* ZrTi2V6 (No. 12), at the lattice parameters of ZrTi2Nb6: PBEsol Debye temperature ΘD from the average sound velocity 188.7 K
* AgPbTeF (No. 129): BEEF-vdW Debye temperature ΘD from the average sound velocity 166.6 K